{"compound": "the reaction Ru(CH3)Cp(CO)2* + O* → Ru(CH2)Cp(CO)2* + OH* on Ru(0001)", "method": "RPBE//rev-vdW-DF2", "activation energy relative to the separately adsorbed reactants [eV]": 1.41}
{"compound": "N2H4* + Cl* → NH2NH* + HCl* over Mo(110) at an Cl precoverage of 8.9 per nm²", "system": "1.12 nm² cell", "method": "rev-vdW-DF2", "remark": "this method missed its lab check on clean surfaces' barriers; the layer rearranges into a higher form than its reference, and a lower one may exist; the barrier may be too high, as the path starts above the reactants' lowest state", "activation energy relative to the separately adsorbed reactants [eV]": 0.82, "E_a of the reverse step, with the products adsorbed apart as the reference [eV]": 0.69}